compound  space group  system  theory  average nearest-neighbor distance [angstrom]  slab thickness d between the centres of the outermost atoms [angstrom]  shortest nearest-neighbor distance [angstrom]
rhombohedral LiCrSe$_{2}$(11$\bar{2}$0)  No. 166  film thickness 7.3 Å  r2SCAN  2.477  5.739  2.413
Ta3W2Mo2  P-1  (010) surface, 17.9 Å film  r2SCAN  2.684  16.68  2.576
monoclinic Ba$_{4}$SbBr$_{5}$(010)  No. 12  film thickness 7.4 Å  HSE06  3.189  5.925  3.087
monoclinic Pt$_{5}$B$_{2}$(110)  No. 15  film thickness 9.0 Å  r2SCAN  2.092  7.534  2.015